DFT results

compound, case, theory, remark, "lg(kf/s⁻¹), ZPE-corrected, at 125 °C", "lg(kf/s⁻¹), ZPE-corrected, at 400 °C"
non-defect O atom near the interface of a-In3GaZn2O8 with an a-HfO2 overlayer, "5.5 Å into the amorphous HfO2 from interface 1, total charge +1, reaction: O-H → H on another O, sought towards the channel's middle", r2SCAN + transition-state theory with a kT/h prefactor, one path at one site in one model; may include a change elsewhere in the stack; not checked against measurements, 11.0, 12.0
•N≡Ga3 center near the SiO2 interface with polar GaN surfaces, "1.0 Å into the GaN from interface 2, the N face, (000-1), of GaN against SiO2, total charge 0, reaction: N• + H2 → N-H + H", RPBE + transition-state theory with a kT/h prefactor, one path at one site in one model; the reactants have a lower arrangement; not checked against measurements, 10.5, 11.7